Calculated properties

An O atom (bonded to 2 In and 1 Ga; 3.79 Å from the defect) at an O vacancy holding one H (charge -1; as H on metal; the missing O was bonded to 4 In; nearest metals In at 1.9 Å, In at 2.0 Å, In at 2.5 Å, In at 2.7 Å and Ga at 3.6 Å) in amorphous InGaZnO4 with a low mass density of 5.53 g cm⁻³ was studied in HSE06 on r2SCAN geometries (remark: such values missed their lab check; a learned potential made the glass; metals trap two of the electrons, and in HSE06 such forms are almost never as stable as charge +1; includes a lasting rearrangement of the glass), where its nuclear quadrupole coupling constant C_Q of ¹⁷O equals 6.94 MHz. Within r2SCAN with semicore states, an O atom (bonded to 2 Ga and 1 Zn at 1.83 to 2.00 Å) in amorphous multicomponent oxide with In, Ga and Zn cations in a mole ratio of 1:3:2 (pristine, quenched model 2) (remark: such values missed their lab check; a learned potential made the glass) is found to have a nuclear quadrupole coupling constant C_Q of ¹⁷O of 5.37 MHz.